r2SCAN+rVV10 predicts that Ta(NMe2)5 adsorbed on bare C54-TiSi2(001) (coverage 0.64 × 10¹⁴ cm⁻², molecular state) (remark: the thin slab distorts; the surface is metastable, as it has a lower form; at best metastable, as a reacted form is lower in r2SCAN+rVV10) has a Q_Bader(adsorbate), net of -0.15 e and a ΔΦ_ads of -0.91 eV.
r2SCAN+rVV10 predicts that MeCHO adsorbed on Ru(0001), with a full layer of H in fcc hollows (coverage 0.99 × 10¹⁴ cm⁻², molecular state) (remark: at best metastable, as a reacted form is lower in r2SCAN+rVV10) has a Q_Bader(adsorbate), net of -0.02 e and a ΔΦ_ads of -0.26 eV.
rev-vdW-DF2 gives Zr(cyclo[C(CH2)CHCHCHCH]) adsorbed on Si-terminated ZrSi2(021) (axes c < a < b) an adsorbate net charge from Bader charge analysis of 0.33 e, a work function shift on adsorption at 1 adsorbate per 0.92 nm² of -0.58 eV and a highest unscaled harmonic adsorbate frequency ω_max of 3148 cm-1.
rev-vdW-DF2 predicts that Ir(CH3C(O)CC(CH3)O)(cod) adsorbed on Ir(111) (cod: 1,5-cyclooctadiene) has an adsorbate net charge from Bader charge analysis of -0.11 e, a work function shift on adsorption at 1 adsorbate per 1.61 nm² of -1.27 eV and a highest unscaled harmonic adsorbate frequency ω_max of 3087 cm-1.
r2SCAN+rVV10 predicts that MoF6 on unpassivated NiSi(010) in Pnma notation (short axis = b) (coverage 0.89 × 10¹⁴ cm⁻², molecular state) (remark: partly dissociated, with a bond stretched by over 18%; the thin slab distorts; the surface is metastable, as it has a lower form; at best metastable, as a reacted form is lower in r2SCAN+rVV10) has a Q_Bader(adsorbate), net of -1.78 e, a ΔΦ_ads of 0.98 eV and an adsorbate magnetic moment, Hirshfeld spin analysis, magnitude of 1.91 μB.
rev-vdW-DF2 gives O2 adsorbed on the Rh(111) surface with 1.9 preadsorbed EtCp ligands per nm² (supercell area of 1.57 nm²) an adsorbate net charge from Bader charge analysis of -0.85 e, a work-function difference between the surface with and without the adsorbate of 0.15 eV and a highest unscaled harmonic adsorbate frequency ω_max of 647 cm-1.
r2SCAN+rVV10 gives EtSH adsorbed on Si(100)-(2×1), with one OH and one H on each dimer, and every OH on the same side of the row (coverage 0.85 per nm², intact) a Q_Bader(adsorbate), net of 0.05 e and a vacuum level shift upon adsorption of -0.02 eV.
r2SCAN+rVV10 predicts that MeSO3H adsorbed on TiN(111), with a full layer of O in the places of the next N (coverage 1.08 × 10¹⁴ cm⁻², molecular state) (remark: an idealized termination; at best metastable, as a reacted form is lower in r2SCAN+rVV10; a bond of the surface opens) has a Q_Bader(adsorbate), net of 0.09 e and a ΔΦ_ads of -1.15 eV.
rev-vdW-DF2 gives WO2(C2H5)Cl adsorbed on W(110) (remark: some starts fell apart, so it may be short-lived) an adsorbate net charge from Bader charge analysis of -1.39 e, a work function shift on adsorption at 1 adsorbate per 1.14 nm² of -0.10 eV and a highest unscaled harmonic adsorbate frequency ω_max of 2998 cm-1.
r2SCAN+rVV10 predicts that PH3 adsorbate on a substrate-free MoS2 monolayer (coverage 0.72 × 10¹⁴ cm⁻², molecular state) has a Q_Bader(adsorbate), net of 0.01 e and a vacuum level shift upon adsorption of -0.10 eV.
r2SCAN+rVV10 gives adsorbed CF2 on alpha-cristobalite SiO2(101), 4.9 single SiOH/nm² (coverage 0.61 × 10¹⁴ cm⁻², molecular state) (remark: at best metastable, as a reacted form is lower in r2SCAN+rVV10) a Q_Bader(adsorbate), net of 0.04 e and a vacuum level shift upon adsorption of -0.23 eV.
rev-vdW-DF2 gives CHC on Si-terminated CoSi2(111) an adsorbate net charge from Bader charge analysis of -1.48 e, a work function shift on adsorption at 1 adsorbate per 1.12 nm² of -0.23 eV and a highest unscaled harmonic adsorbate frequency ω_max of 3008 cm-1.
r2SCAN+rVV10 gives AlCl3 on unpassivated GaN(10-10) (coverage 1.01 × 10¹⁴ cm⁻², molecular state) (remark: at best metastable, as a reacted form is lower in r2SCAN+rVV10) a Q_Bader(adsorbate), net of 0.22 e and a vacuum level shift upon adsorption of 0.66 eV.
r2SCAN+rVV10 predicts that RuCp2 adsorbed on chlorinated rutile TiO2(110), with 2.6 terminal Cl and 2.6 bridging Cl per nm² (coverage 0.87 × 10¹⁴ cm⁻², molecular state) (remark: the gap nearly closes, so it's sensitive to the cell and method) has a Q_Bader(adsorbate), net of 0.16 e and a vacuum level shift upon adsorption of -0.85 eV.
rev-vdW-DF2 predicts that W((CH3)3CN)2(CH3NCH2)(N(CH3)2) adsorbed on Si-terminated tetragonal WSi2(112) has an adsorbate net charge from Bader charge analysis of -1.47 e, a work function shift on adsorption at 1 adsorbate per 1.66 nm² of -1.23 eV and a highest unscaled harmonic adsorbate frequency ω_max of 3068 cm-1.
rev-vdW-DF2 gives C6H6 on Mo(110) with 8.0 preadsorbed O atoms per nm² (supercell area of 1.12 nm²) (remark: the layer rearranges into a higher form than its reference, and a lower one may exist) an adsorbate net charge from Bader charge analysis of -0.64 e, a work-function difference between the surface with and without the adsorbate of -0.55 eV and a highest unscaled harmonic adsorbate frequency ω_max of 3086 cm-1.
r2SCAN+rVV10 predicts that HCl adsorbed on fluorinated bixbyite In2O3(111), with 3.4 bridging F per nm² (coverage 0.56 per nm², intact) (remark: at best metastable, as a reacted form is lower in r2SCAN+rVV10) has a Q_Bader(adsorbate), net of 0.04 e and a vacuum level shift upon adsorption of -0.21 eV.
rev-vdW-DF2 gives Hf(NH3)CpCl2 adsorbed on Hf/N-terminated HfN(100) (remark: the program warned about an electronic state; some starts fell apart, so it may be short-lived) an adsorbate net charge from Bader charge analysis of -0.50 e, a work function shift on adsorption at 1 adsorbate per 1.03 nm² of -0.07 eV and a highest unscaled harmonic adsorbate frequency ω_max of 3388 cm-1.
rev-vdW-DF2 gives SiCl adsorbed on Si-terminated HfSi(210) (axes b < c < a) (remark: some starts fell apart, so it may be short-lived) an adsorbate net charge from Bader charge analysis of -0.53 e, a work function shift on adsorption at 1 adsorbate per 1.07 nm² of 0.24 eV and a highest unscaled harmonic adsorbate frequency ω_max of 297 cm-1.
rev-vdW-DF2 predicts that EtCp adsorbed on Al/Ni-terminated NiAl(110) has an adsorbate net charge from Bader charge analysis of -0.91 e, a work function shift on adsorption at 1 adsorbate per 0.94 nm² of -0.90 eV and a highest unscaled harmonic adsorbate frequency ω_max of 3081 cm-1.
r2SCAN+rVV10 predicts that MoCl5 on Co(0001) with every fcc hollow filled by H (coverage 1.19 × 10¹⁴ cm⁻², molecular state) (remark: partly dissociated, with a bond stretched by over 18%) has a Q_Bader(adsorbate), net of -0.61 e, a ΔΦ_ads of 1.16 eV and an adsorbate magnetic moment, Hirshfeld spin analysis, magnitude of 2.09 μB.
r2SCAN+rVV10 predicts that aniline adsorbed on fluorinated α-Al2O3(0001), with 15.3 bridging F per nm² (coverage 0.73 × 10¹⁴ cm⁻², molecular state) has a Q_Bader(adsorbate), net of 0.05 e and a vacuum level shift upon adsorption of -0.25 eV.
r2SCAN+rVV10 gives SiCl4 adsorbed on fluorinated MgO(111), with 13.1 bridging F per nm² (coverage 1.09 × 10¹⁴ cm⁻², molecular state) a Q_Bader(adsorbate), net of 0.02 e and a vacuum level shift upon adsorption of -0.02 eV.
r2SCAN+rVV10 gives SiMe3(OH) adsorbed on amorphous HfO2 with 6.7 OH per nm² (coverage 0.84 × 10¹⁴ cm⁻², molecular state) (remark: one small patch, and a learned potential made the glass) a Q_Bader(adsorbate), net of -0.01 e and a vacuum level shift upon adsorption of -0.33 eV.
r2SCAN+rVV10 gives AlMe3 adsorbed on hydroxylated wurtzite ZnO(0001), with 5.6 bridging OH per nm² (coverage 0.92 × 10¹⁴ cm⁻², molecular state) (remark: partly dissociated, with a bond stretched by over 18%; the slab has an unscreened polarization field; at best metastable, as a reacted form is lower in r2SCAN+rVV10; a bond of the surface opens) a Q_Bader(adsorbate), net of 0.48 e and a vacuum level shift upon adsorption of 1.25 eV.
r2SCAN+rVV10 predicts that Ru(EtCp)2 adsorbed on bare Ti(0001) (coverage 0.84 per nm², intact) (remark: partly dissociated, with a bond stretched by over 18%; may include a change of the slab's magnetic state; the slab's magnetism is unchecked; the slab's magnetism is probably much exaggerated; at best metastable, as a reacted form is lower in r2SCAN+rVV10; some Bader basins are ill defined) has a Q_Bader(adsorbate), net of -3.16 e.
rev-vdW-DF2 gives CH3NCH(O)O/Cu(111) (remark: some starts fell apart, so it may be short-lived) an adsorbate net charge from Bader charge analysis of -1.54 e, a work function shift on adsorption at 1 adsorbate per 0.9 nm² of -0.31 eV and a highest unscaled harmonic adsorbate frequency ω_max of 2988 cm-1.
rev-vdW-DF2 gives SiHF* on Si-terminated t-MoSi2(112) an adsorbate net charge from Bader charge analysis of 0.05 e, a work function shift on adsorption at 1 adsorbate per 1.24 nm² of 0.22 eV and a highest unscaled harmonic adsorbate frequency ω_max of 2119 cm-1.
r2SCAN+rVV10 gives C2H5SH adsorbed on the clean Cu2O(111) surface (coverage 0.81 × 10¹⁴ cm⁻², molecular state) (remark: distant slab atoms move, so it may depend on the cell's size; the surface is metastable, as it has a lower form) a Q_Bader(adsorbate), net of 0.16 e and a vacuum level shift upon adsorption of -0.96 eV.
r2SCAN+rVV10 gives H2O2 on unpassivated AlN(10-10) (coverage 1.08 × 10¹⁴ cm⁻², molecular state) (remark: at best metastable, as a reacted form is lower in r2SCAN+rVV10) a Q_Bader(adsorbate), net of -0.16 e and a vacuum level shift upon adsorption of -0.14 eV.